DFT results

[rev-vdW-DF2] Ir(C2H4)2(2,4-pentanedionate) adsorbed on Ir(211) with a precoverage of 2.2 Si per nm², 1.82 nm² cell, acac: acetylacetonate (remark: an adsorbed state may be short-lived): shortest Ir–Si bond length between adsorbate and surface = 2.35 Å, shortest Ir(adsorbate)–Ir(surface) bond length = 2.68 Å, shortest C–Ir bond length between adsorbate and surface = 2.13 Å, shortest O–Ir bond length between adsorbate and surface = 2.06 Å, longest Ir-C bond length in the adsorbate = 2.16 Å, largest C-C bond length inside the adsorbate = 1.52 Å